Calculated properties

r2SCAN+rVV10 gives Ag3CdIn4 intermetallic (No. 1) a formation enthalpy of 0.00 eV per atom.

r2SCAN predicts that the tantalum vanadium tungsten selenide Ta2VWSe6 (No. 182) has a formation enthalpy of -0.85 eV per atom.

r2SCAN predicts that ordered Ge0.5Si0.5C (No. 115) has a formation enthalpy of 0.04 eV per atom.

r2SCAN predicts that Ba2Au3Zn intermetallic (No. 69) has a formation enthalpy of -0.71 eV per atom.

r2SCAN predicts that V2SiO5 (No. 2) has a formation enthalpy of -2.77 eV per atom.

HSE06 gives Pb2LuTaO6 (R3) a formation enthalpy of -2.40 eV per atom.

PBEsol predicts that NbTi2C2N (No. 194) has a formation enthalpy of -1.18 eV per atom.

r2SCAN gives Te3Se3 (No. 146) a formation enthalpy of -0.01 eV per atom.